crystal & case & functional & remark & intrinsic-atomic-orbital (IAO) charge of In (ground state) [e] \\
\hline
a-Al2O3-coated a-InGaZnO4 & In atom (bonded to 6 O at 2.10 to 2.37 Å; 2.9 Å from the defect's centre; 0.6 Å into the amorphous Al2O3 from the interface) at an O vacancy with added N (charge +2; spin moment 1 μB; 2.5 Å into the amorphous Al2O3 from the interface) in a stack & HSE & one small model of the interface; includes a wider rearrangement of the stack; atoms move off their sites & 1.33 \\
HfO2 film on the In-terminated InP(001) substrate & In atom (bonded to 1 H at 1.72 Å, 1 O at 2.16 Å and 2 P at 2.55 to 2.56 Å; 0.5 Å into the InP from the interface) in a stack & HSE & one small model of the interface & 0.59 \\
amorphous HfO2 on amorphous InGa3Zn2O8 & In atom (bonded to 6 O at 2.13 to 2.19 Å; 5.0 Å into the amorphous InGa3Zn2O8 from the interface) in a stack & HSE & one small model of the interface & 1.20 \\
Al2O3 film on the In-terminated InP(001) substrate & In atom (bonded to 1 H at 1.74 Å, 1 O at 2.14 Å and 2 P at 2.56 to 2.63 Å; 0.5 Å into the InP from the interface) in a stack & HSE & one small model of the interface & 0.62 \\
a-HfO2-coated a-InGaZn4O7 & In atom (bonded to 5 O at 2.06 to 2.28 Å; 1.6 Å into the amorphous InGaZn4O7 from the interface) in a stack & HSE & one small model of the interface & 1.07 \\
a-HfO2-coated a-In2O3 & In atom (bonded to 4 O at 2.00 to 2.09 Å; 3.4 Å into the amorphous In2O3 from the interface) in a stack & HSE & one small model of the interface & 1.20 \\
HfO2 film on the In-terminated InAs(001) substrate & In atom (bonded to 2 O at 2.02 to 2.17 Å and 2 As at 2.65 to 2.69 Å; 0.5 Å into the InAs from the interface) in a stack & HSE & one small model of the interface & 0.83 \\
a-Al2O3-coated a-In3GaZn2O8 & In atom (bonded to 6 O at 2.07 to 2.46 Å; 3.1 Å from the defect's centre; 1.4 Å into the amorphous In3GaZn2O8 from the interface) at interstitial H (charge +1; 1.2 Å into the amorphous Al2O3 from the interface) in a stack & HSE & one small model of the interface; includes a wider rearrangement of the stack & 1.22 \\
amorphous Al2O3 on the (001) surface of bixbyite In2O3 & In atom (bonded to 6 O at 2.17 to 2.20 Å; 6.2 Å into the bixbyite In2O3 from the interface) in a stack & HSE & one small model of the interface & 1.22 \\
a-SiO2-coated a-InGaZnO4 & In atom (bonded to 6 O at 2.07 to 2.32 Å; 2.0 Å into the amorphous InGaZnO4 from the interface) in a stack & HSE & one small model of the interface & 1.19 \\
a-Al2O3-coated a-InGaZn4O7 & In atom (bonded to 6 O at 2.11 to 2.28 Å; 3.4 Å into the amorphous InGaZn4O7 from the interface) in a stack & HSE & one small model of the interface & 1.14 \\